{"compound": "the reaction CH3CH2OH* → CH3CH2O* + H* on Ru(0001) precovered with 2.0 CH2CHCHCH2 per nm²", "system": "1.02 nm² cell", "method": "rev-vdW-DF2", "remark": "this method missed its lab check on clean surfaces' barriers; it binds differently on the clean surface", "energy of the transition state less that on the clean surface, both relative to the gas [eV]": 0.02}
{"compound": "the reaction N2H4* → 2 NH2* on Rh(111) precovered with 1.9 (Cp) per nm²", "system": "1.57 nm² cell", "method": "optB88-vdW//rev-vdW-DF2", "remark": "the same calculation in rev-vdW-DF2 missed its lab check on clean surfaces' barriers; the clean surface's cell may differ in width", "energy of the transition state less that on the clean surface, both relative to the gas [eV]": 0.36}
{"compound": "bond-breaking step HCOOH* → HCO* + OH* on Mo(110) with a pre-adsorbed (Cp) layer of 2.3 nm⁻²", "system": "surface cell area 1.75 nm²", "method": "optB88-vdW//rev-vdW-DF2", "remark": "the same calculation in rev-vdW-DF2 missed its lab check on clean surfaces' barriers; the clean surface's cell may differ in width", "energy of the transition state less that on the clean surface, both relative to the gas [eV]": -0.07}
{"compound": "the reaction SiHCl3* → SiHCl2* + Cl* on Si-terminated Mo3Si(110) precovered with 3.0 CO per nm²", "system": "1.35 nm² cell", "method": "RPBE//rev-vdW-DF2", "remark": "DFT didn't follow the whole path; the clean surface's value is doubtful", "energy of the transition state less that on the clean surface, both relative to the gas [eV]": 0.21}
{"compound": "reaction ScCp2Cl* → Sc(cyclo[CCHCHCHCH])CpCl* + H* on Al/Sc-terminated Al3Sc(111) precovered with 2.5 (Cp) per nm²", "system": "surface cell area 2.03 nm²", "method": "RPBE//rev-vdW-DF2", "remark": "the surface itself rearranges", "energy of the transition state less that on the clean surface, both relative to the gas [eV]": 1.24}
{"compound": "reaction Ir(Me-amd)(CO)2* → Ir(CO)2* + Me-amd* on Ir(111) precovered with 11.2 Al per nm²", "system": "1.61 nm² cell, Me-amd: N,N'-dimethylacetamidinate", "method": "optB88-vdW//rev-vdW-DF2", "remark": "the same calculation in rev-vdW-DF2 missed its lab check on clean surfaces' barriers; the surface itself rearranges; the search may have missed a lower arrangement of the layer; it binds differently on the clean surface", "energy of the transition state less that on the clean surface, both relative to the gas [eV]": -1.03}
{"compound": "reaction Si2H6* → 2 SiH3* on Ni/Si-terminated NiSi(111) precovered with 6.9 Cl per nm²", "system": "surface cell area 1.16 nm²", "method": "RPBE//rev-vdW-DF2", "remark": "the surface itself rearranges; the layer rearranges into a higher form than its reference, and a lower one may exist; only an estimate, as no saddle converged; it binds differently on the clean surface", "energy of the transition state less that on the clean surface, both relative to the gas [eV]": 1.23}
{"compound": "reaction Cu(P(CH3)3)(acac)* → Cu(CH3C(O)CHC(CH2)O)(P(CH3)3)* + H* on Al-terminated θ-CuAl2(001) precovered with 21.9 Cu per nm²", "system": "1.83 nm² cell, acac: acetylacetonate", "method": "optB88-vdW//rev-vdW-DF2", "remark": "the same calculation in rev-vdW-DF2 missed its lab check on clean surfaces' barriers; the surface itself rearranges; counts from the reactant's rearranged layer; the top may be too high, as its layer is in a higher form than the reactant's; the layer is metastable; the clean surface was searched harder than the layer; it binds differently on the clean surface", "energy of the transition state less that on the clean surface, both relative to the gas [eV]": 0.33}
{"compound": "reaction Ni(CH2CHCH2)(Cp)* → Ni(Cp)* + CH2CHCH2* on Si-terminated NiSi2(111) precovered with 7.8 Cl per nm²", "system": "surface cell area 1.15 nm²", "method": "r2SCAN+rVV10//rev-vdW-DF2", "remark": "the same calculation in rev-vdW-DF2 missed its lab check on clean surfaces' barriers; the surface itself rearranges; the layer rearranges into a higher form than its reference, and a lower one may exist; it binds differently on the clean surface", "energy of the transition state less that on the clean surface, both relative to the gas [eV]": 2.33}
{"compound": "the reaction SiH4* → SiH3* + H* on Si-terminated tetragonal WSi2(112) precovered with 18.5 W per nm²", "system": "1.24 nm² cell", "method": "optB88-vdW//rev-vdW-DF2", "remark": "the same calculation in rev-vdW-DF2 missed its lab check on clean surfaces' barriers; the surface itself rearranges; the layer rearranges into a higher form than its reference, and a lower one may exist; the layer is metastable; only an estimate, as no saddle converged; it binds differently on the clean surface", "energy of the transition state less that on the clean surface, both relative to the gas [eV]": -2.54}
{"compound": "SiH₃Cl* → SiH₃* + Cl* step on TaSi₂(101̄2) with Si termination and 9.2 Cl per nm² preadsorbed", "system": "surface cell area 1.53 nm²", "method": "RPBE//rev-vdW-DF2", "remark": "the layer has a lower arrangement that the search missed; the barrier may be too high, as the path starts above the reactants' lowest state; the surface itself rearranges; counts from the reactant's rearranged layer; the top may be too high, as its layer is in a higher form than the reactant's; may include a further rebuilding of the surface; the layer is metastable; it binds differently on the clean surface", "energy of the transition state less that on the clean surface, both relative to the gas [eV]": 4.09}
{"compound": "SiH₃Cl* ⟶ SiH₂Cl* + H* on a 15.8 nm⁻² Si-precovered, Si-terminated PtSi(011) surface (b < a < c)", "system": "surface cell area 1.58 nm²", "method": "rev-vdW-DF2", "remark": "this method missed its lab check on clean surfaces' barriers; the search may have missed a lower arrangement of the layer; the clean surface was searched harder than the layer", "energy of the transition state less that on the clean surface, both relative to the gas [eV]": 0.19}
{"compound": "reaction Al(CH3)2Cl* → Al(CH3)2* + Cl* on Al-terminated RuAl(100) precovered with 1.9 dmbd per nm²", "system": "1.61 nm² cell, dmbd: 2,3-dimethylbutadiene", "method": "r2SCAN+rVV10//rev-vdW-DF2", "remark": "the same calculation in rev-vdW-DF2 missed its lab check on clean surfaces' barriers; the barrier may be too high, as the path starts above the reactants' lowest state; the saddle has no imaginary mode on a rigid slab; the clean surface's cell may differ in width", "energy of the transition state less that on the clean surface, both relative to the gas [eV]": 0.38}
{"compound": "SiH₃CH₃* → SiH₂CH₃* + H* step on RhSi(011) with Si termination, MnP prototype, axes b < a < c, and 8.8 Cl per nm² preadsorbed", "system": "surface cell area 1.58 nm²", "method": "optB88-vdW//rev-vdW-DF2", "remark": "the same calculation in rev-vdW-DF2 missed its lab check on clean surfaces' barriers; it binds differently on the clean surface", "energy of the transition state less that on the clean surface, both relative to the gas [eV]": 0.40}
{"compound": "reaction Ni(CH2CHCH2)(Cp)* → Ni(CH2CHCH2)* + (Cp)* on Ni-terminated δ-Ni2Si(100) (axes b < a < c) precovered with 22.9 Ni per nm²", "system": "surface cell area 1.05 nm²", "method": "optB88-vdW//rev-vdW-DF2", "remark": "the same calculation in rev-vdW-DF2 missed its lab check on clean surfaces' barriers; the program warned about an electronic state; it binds differently on the clean surface", "energy of the transition state less that on the clean surface, both relative to the gas [eV]": -0.76}
{"compound": "step Si₃H₈* + Cl* -> SiH₃SiH₂SiH₂* + HCl* on Si-terminated tetragonal MoSi₂(112) at 8.1 Cl per nm² precoverage", "system": "surface cell area 1.24 nm²", "method": "rev-vdW-DF2", "remark": "this method missed its lab check on clean surfaces' barriers; the layer has a lower arrangement that the search missed; the barrier may be too high, as the path starts above the reactants' lowest state; the surface itself rearranges; the layer rearranges into a higher form than its reference, and a lower one may exist; may include a further rebuilding of the surface", "energy of the transition state less that on the clean surface, both relative to the gas [eV]": 1.90}
{"compound": "reaction Ni(iPr-amd)2* → Ni(CH3CH(CH3)NC(CH3)NC(CH3)CH3)(iPr-amd)* + H* on Al/Ni-terminated NiAl(110) precovered with 21.9 Ni per nm²", "system": "1.64 nm² cell, iPr-amd: N,N'-diisopropylacetamidinate", "method": "optB88-vdW//rev-vdW-DF2", "remark": "the same calculation in rev-vdW-DF2 missed its lab check on clean surfaces' barriers; the program warned about an electronic state; the clean surface was searched harder than the layer; it binds differently on the clean surface", "energy of the transition state less that on the clean surface, both relative to the gas [eV]": -2.45}
{"compound": "the reaction SiH2I2* → SiH2I* + I* on Si-terminated NbSi2(10-12) precovered with 7.8 CH3 per nm²", "system": "1.53 nm² cell", "method": "r2SCAN+rVV10//rev-vdW-DF2", "remark": "the same calculation in rev-vdW-DF2 missed its lab check on clean surfaces' barriers; the saddle has no imaginary mode on a rigid slab; the surface itself rearranges; the layer rearranges into a higher form than its reference, and a lower one may exist; may include a further rebuilding of the surface; an earlier saddle may be higher; it binds differently on the clean surface", "energy of the transition state less that on the clean surface, both relative to the gas [eV]": 2.10}
{"compound": "dissociation SiCl₄* → SiCl₃* + Cl* on the mixed Ru/Si-terminated RuSi(110) surface (CsCl structure) precovered with 2.1 tmm per nm²", "system": "0.97 nm² cell, tmm: trimethylenemethane", "method": "rev-vdW-DF2", "remark": "this method missed its lab check on clean surfaces' barriers; DFT didn't follow the whole path; the clean surface's value is doubtful", "energy of the transition state less that on the clean surface, both relative to the gas [eV]": -0.01}
{"compound": "reaction Si2Cl6* → 2 SiCl3* on Si-terminated CoSi2(111) precovered with 2.7 (EtCp) per nm²", "system": "surface cell area 1.49 nm²", "method": "optB88-vdW//rev-vdW-DF2", "remark": "the same calculation in rev-vdW-DF2 missed its lab check on clean surfaces' barriers; only an estimate, as no saddle converged; the clean surface's cell may differ in width; the clean surface's value is doubtful; it binds differently on the clean surface", "energy of the transition state less that on the clean surface, both relative to the gas [eV]": 0.96}
{"compound": "reaction Al(CH3)* → Al* + CH3* on Al-terminated γ-TiAl(110) precovered with 11.0 C per nm²", "system": "surface cell area 1.37 nm²", "method": "optB88-vdW//rev-vdW-DF2", "remark": "the same calculation in rev-vdW-DF2 missed its lab check on clean surfaces' barriers; the layer has a lower arrangement that the search missed; the saddle has no imaginary mode on a rigid slab; the surface itself rearranges; counts from the reactant's rearranged layer; may include a further rebuilding of the surface", "energy of the transition state less that on the clean surface, both relative to the gas [eV]": -0.73}